Within HSE06, orthorhombic KNbO$_{3}$ is found to have a computed energy band gap of 3.42 eV.
tetragonal NaBaAlF$_{6}$ in P4$_{2}$/mmc was studied in r2SCAN, where its r2SCAN-calculated ε$_{inf}$ equals 1.99.
hexagonal PbNb$_{3}$S$_{6}$ in P6$_{3}$/mcm was studied in r2SCAN, where its mass per unit volume equals 5.12 g cm⁻³, its energy above the convex hull of competing phases equals -52 meV per atom, its cohesive energy equals 5.22 eV/atom and its DOS at the Fermi level equals 0.30 per eV per atom.
Within r²SCAN+U, orthorhombic MnF$_{3}$ in Imma is found to have a computed energy band gap of 0.00 eV.
CaCrO2 in P4/mmm was studied in r²SCAN linear response, mean field, where its Néel temperature in the mean-field approximation (linear response) equals 1131 K.
monoclinic MnOsO$_{4}$ in P2$_{1}$/c was studied in r²SCAN+U, where its computed energy band gap equals 0.00 eV.
Li2RuSbO6 in R-3, No. 148 was studied in r2SCAN, where its mass per unit volume equals 5.05 g cm⁻³, its energy above the convex hull of competing phases equals 24 meV per atom and its cohesive energy equals 4.54 eV/atom.
Within HSE06, orthorhombic RbSnBr$_{3}$ in Pnma is found to have a computed energy band gap of 1.56 eV.
Within r²SCAN+U, orthorhombic FeTiO$_{3}$ in Pna2$_{1}$ is found to have a formation energy of -2.54 eV/atom. Measurements on FeTiO3 (ilmenite, R-3) find a formation enthalpy of -1232 kJ/mol (298 K).
Within r²SCAN+rVV10, rhombohedral MgSiF$_{6}$ in R$\bar{3}$ is found to have a cell volume per atom of 12.0 Å³ per atom.
Within r²SCAN+U, Co2TeO6 in P312 is found to have a net magnetic moment μ of 0.00 μB per atom.
NaPt2IO8 in C2/m was studied in r2SCAN, where its largest site-resolved magnetic moment equals 0.10 μ_B, its magnetisation μ$_{0M}$ equals 0.03 T, its abs(P(E$_{F}$)) equals 34 % and its FM stabilisation energy against the most favourable competing order equals 3 meV per magnetic atom.
hexagonal CaCdSn in P6$_{3}$mc was studied in PBE, where its formation energy equals -0.52 eV/atom.
ScMoC2 in P63/mmc was studied in r2SCAN, where its mass per unit volume equals 6.18 g cm⁻³, its cohesive energy equals 6.68 eV/atom and its DOS at the Fermi level equals 0.70 per eV per atom.
Within r²SCAN+rVV10, hexagonal NaBaSb in P$\bar{6}$2m is found to have a formation energy of -1.07 eV/atom.
Ca4Co3O9 in P1 was studied in r²SCAN+U (remark: the magnetic order is undecided), where its net magnetic moment μ equals 0.00 μB per atom.